Computed values

According to PBEsol, RuFe2Co3 (space group P4/mmm) has a density of states within about 0.4 eV of the Fermi energy of 1.177 states/eV per atom, a spin polarisation near the Fermi level of -27.52 % and a maximum spin magnetic moment on a single atom of 2.645 Bohr magnetons.

At the rev-vdW-DF2 level, a neutral Zr vacancy in Zr3TiC4 (space group Pm-3m) (32-atom cell) shows a density of states within about 0.4 eV of the Fermi energy of 0.268 states/eV per atom.

At the AM05 level, substitutional Au on the Ni site (AuNi) in MnP-type nickel monosilicide (x_Au = 6.25%) shows a density of states within about 0.4 eV of the Fermi energy of 0.306 states/eV per atom.

At the r2SCAN level, InBTeF4 (space group F-43m, no. 216) shows a density of states within about 0.4 eV of the Fermi energy of 0.090 states/eV per atom.